DFT results

According to r2SCAN, Ruddlesden–Popper NaNdTiO4 in P4/nmm, no. 129 has a total (electronic + ionic) dielectric constant of 22.9.
According to r2SCAN and r2SCAN+rVV10, Cd(H2PO4)2·2H2O in P21/c has a total (electronic + ionic) dielectric constant of 5.6.